Formula  System  Method  Remark  Defect level (0/-2) above EV of silicon [eV]  Defect level (-1/-2) above EV of silicon [eV]
O interstitial near the SiO2–Si(110) interface  site in a-SiO2 at 4.8 Å from interface no. 1, coordinated by 2 Si in the 0 state and by 2 Si in the -2 state  TASK  one site in one model; one charge is only metastable; the defect moves or rebonds away from this site; not converged with the cell's size; its depth differs with its charge; the same calculation in HSE06 missed its lab check  -0.39  -1.24